Simulation summary

Crystal  System  Method  Remark  Adsorption energy of the reactant before it reacts (negative values mean binding) [eV]  Overall reaction energy, from the separated reactants to the product [eV]
Cl-terminated Si(001)-(2×1) under −3.0% biaxial strain  reaction SiCl2(g) + Cl* → SiCl3* (insertion in a surface bond) at a surface Si atom, 2.22 nm² cell  RPBE//r2SCAN+rVV10  not checked against measurements  0.14  0.00